According to PBEsol on r2SCAN geometries, Pt substituted at the Zr position in non-crystalline Ni₅₀Zr₅₀ (arithmetic mean over sites) (remark: not checked against measurements; a learned potential made the glass; only 1 site gave a value; sites were chosen for an easy hop of the host's atom) has an impurity–vacancy binding energy with a neighboring V_Zr (positive values mean attraction) of -0.28 eV and a ΔE‡ for the hop into a neighboring Zr vacancy of 0.67 eV.

At the RPBE on r2SCAN geometries level, Bi substituted at the Zr position in non-crystalline Zr₄₁Si₁₁N₄₈ (arithmetic mean over sites) (remark: not checked against measurements; a learned potential made the glass; some hops differ from the host atom's; sites were chosen for an easy hop of the host's atom) shows an impurity–vacancy binding energy with a neighboring V_Zr (positive values mean attraction) of -0.14 eV.